First-principles data

We ran WC on LaInF6 (Fm-3m) (+2% biaxial strain in the (001) plane, other dimensions held) and found that its strain energy is 9.988 meV/atom and its average of the two in-plane principal stresses (tension taken as positive) is 3.621 GPa.

When ZrS3 (zirconium trisulfide) (#11) (-1% axial strain in the [100] direction) is calculated with PET-OMat-S+D3(BJ) (machine-learned potential), the strain energy is 0.719 meV/atom and the uniaxial tensile stress (negative in compression) is -1.165 GPa.

We ran DFT-PBEsol on SnSi3 (#166) (ε_biax = +1.5% in the (0001) plane) and found that its strain energy is 5.309 meV/atom and its average of the two in-plane principal stresses (tension taken as positive) is 2.377 GPa.

We ran SevenNet-l3i5 (machine-learned potential) on CuAl2-type Ta2Ni (ε_biax = +1% in the (100) plane) and found that its strain energy is 1.816 meV/atom and its average of the two in-plane principal stresses (tension taken as positive) is 1.815 GPa.

When MgZn4S3Te2 (#44) (-2% axial strain in the [100] direction) is calculated with DFT-PBEsol, the strain energy is 2.263 meV/atom and the uniaxial tensile stress (negative in compression) is -1.575 GPa.

We ran PET-MAD-S 1.6 (machine-learned potential) on Sr2Lu2Cu2Se3S3 (Cm) (+3% uniaxial strain along [010], other dimensions held) and found that its strain energy is 7.861 meV/atom and its uniaxial tensile stress (negative in compression) is 3.667 GPa.

We ran PET-MAD-S 1.6 (machine-learned potential) on BeSe (beryllium selenide) (#136) (-2% axial strain in the [001] direction) and found that its strain energy is 3.111 meV/atom and its uniaxial tensile stress (negative in compression) is -2.865 GPa.

When Be6S5O (#157) (ε_biax = +1.6% in the (0001) plane) is calculated with PET-MAD-S 1.6 (machine-learned potential), the strain energy is 5.379 meV/atom and the average of the two in-plane principal stresses (tension taken as positive) is 4.010 GPa.

We ran rigid-ion Morse (force field) on SrAl2O4 (strontium aluminate) (#5) (+1.5% biaxial strain in (010), no Poisson relaxation) and found that its strain energy is 2.980 meV/atom and its average of the two in-plane principal stresses (tension taken as positive) is 2.325 GPa.

When BaSb2Al2O7 (#155) (+1.2% axial strain in the [11-20] direction) is calculated with PET-OMat-S (machine-learned potential), the strain energy is 0.729 meV/atom and the uniaxial tensile stress (negative in compression) is 1.093 GPa.

We ran OFR2 on rock-salt calcium telluride (ε_biax = +3% in the (110) plane) and found that its strain energy is 13.18 meV/atom and its average of the two in-plane principal stresses (tension taken as positive) is 2.298 GPa.

We ran MS0 on lime (calcium oxide) (ε_biax = -3% in the (111) plane) and found that its strain energy is 21.68 meV/atom and its average of the two in-plane principal stresses (tension taken as positive) is -8.288 GPa.

When SiGe (#38) (+3% shear deformation between [100] and [001]) is calculated with DFT-PBEsol, the strain energy is 4.057 meV/atom and the σ_shear is 2.035 GPa.

When K2InBiCl6 (#146) (+1.12% shear deformation between [11-20] and [0001]) is calculated with DFT-r2SCAN, the strain energy is 0.090 meV/atom and the σ_shear is 0.076 GPa.

We ran DFT-PBEsol on Cd5S3Se2 (#119) (+1% axial strain in the [001] direction) and found that its strain energy is 0.216 meV/atom and its uniaxial tensile stress (negative in compression) is 0.270 GPa.

When HfSeTe (#156) (+3% biaxial strain in (0001), no Poisson relaxation) is calculated with rVV10, the strain energy is 15.41 meV/atom and the average of the two in-plane principal stresses (tension taken as positive) is 2.839 GPa.

When C40 chromium disilicide (ε_biax = -1% in the (0001) plane) is calculated with PET-OMat-S (machine-learned potential), the strain energy is 2.925 meV/atom and the average of the two in-plane principal stresses (tension taken as positive) is -4.047 GPa.

When GeTiO4 (#9) (ε_biax = -1% in the (100) plane) is calculated with DFT-r2SCAN, the strain energy is -0.123 meV/atom and the average of the two in-plane principal stresses (tension taken as positive) is -0.062 GPa.

We ran DFT-PBEsol on tetragonal silver gallium sulfide (-1.5% axial strain in the [001] direction) and found that its strain energy is 0.525 meV/atom and its uniaxial tensile stress (negative in compression) is -0.525 GPa.

We ran r²SCAN+rVV10 on Bi4SeTe5 (R-3m) (+1.6% uniaxial strain along [1-100], other dimensions held) and found that its strain energy is 1.943 meV/atom and its uniaxial tensile stress (negative in compression) is 1.134 GPa.

When zeta′-Au5Sn (-0.75% axial strain in the [0001] direction) is calculated with r²SCAN+D3(BJ)-ATM+SOC (remark: doubtful: the k-mesh, or the interpolation on it, may be too coarse), the strain energy is 0.349 meV/atom and the uniaxial tensile stress (negative in compression) is -0.885 GPa.

We ran DFT-PBEsol on In3GaTeS3 (#6) (+1.5% biaxial strain in (001), no Poisson relaxation) and found that its strain energy is 2.353 meV/atom and its average of the two in-plane principal stresses (tension taken as positive) is 0.979 GPa.

When CaMg5P4 (P-3m1) (+1.6% biaxial strain in the (0001) plane) is calculated with DFT-PBEsol, the strain energy is 4.542 meV/atom and the average of the two in-plane principal stresses (tension taken as positive) is 2.195 GPa.

When PbCd3Se2S2 (#5) (+1.5% shear deformation between [001] and [010]) is calculated with DFT-PBEsol, the strain energy is 0.218 meV/atom and the σ_shear is 0.165 GPa.

We ran DFT (LDA) on ScGa2AlN4 (#156) (ε_biax = -3% in the (0001) plane) and found that its strain energy is 25.80 meV/atom and its average of the two in-plane principal stresses (tension taken as positive) is -12.30 GPa.

When Ti2CuPd5 (#139) (-3.6% biaxial strain in (001), no Poisson relaxation) is calculated with CHGNet 0.3.0 (machine-learned potential), the strain energy is 46.31 meV/atom and the average of the two in-plane principal stresses (tension taken as positive) is -16.72 GPa.

We ran PET-MAD-S 1.6 (machine-learned potential) on hcp hafnium (#194) (ε_biax = +1% in the (10-10) plane) and found that its strain energy is 2.547 meV/atom and its average of the two in-plane principal stresses (tension taken as positive) is 1.821 GPa.

We ran DFT-PBEsol on cubic cadmium sulfide (#216) (+1.6% axial strain in the [111] direction) and found that its strain energy is 1.373 meV/atom and its uniaxial tensile stress (negative in compression) is 1.131 GPa.

We ran MACE-MPA-0 (machine-learned potential) on Sr6S5Se (C2/m) (+0.75% biaxial strain in the (001) plane) and found that its strain energy is 0.875 meV/atom and its average of the two in-plane principal stresses (tension taken as positive) is 0.652 GPa.

We ran DFT-r2SCAN on Ce2N2Se (P-3m1) (-3% biaxial strain in the (0001) plane) and found that its strain energy is 25.43 meV/atom and its average of the two in-plane principal stresses (tension taken as positive) is -7.735 GPa.

We ran r²SCAN+D3(BJ) on ZrTi3Te8 (#166) (-0.5% axial strain in the [1-100] direction) and found that its strain energy is 0.122 meV/atom and its uniaxial tensile stress (negative in compression) is -0.297 GPa.

We ran PET-OMat-S+D3(BJ) (machine-learned potential) on TiNiGe (Pnma) (-0.75% biaxial strain in the (001) plane) and found that its strain energy is 1.393 meV/atom and its average of the two in-plane principal stresses (tension taken as positive) is -2.167 GPa.